{"formula": "gaseous Mn(OAc)2", "case": "name: bis(acetato)manganese", "xc": "B2GP-PLYP-D3(BJ)//ωB97X-D3(BJ)", "remark": "not checked against measurements; spin-contaminated", "vertical ionization energy [eV]": 9.93}
{"formula": "*CH3CH(CH3)CH3 → *CH3C(CH3)CH3 + *H on t-WSi2(112) (tetragonal phase, Si-terminated)", "xc": "optB88-vdW//rev-vdW-DF2", "remark": "not checked against measurements", "reaction energy (each species adsorbed separately) [eV]": -0.83}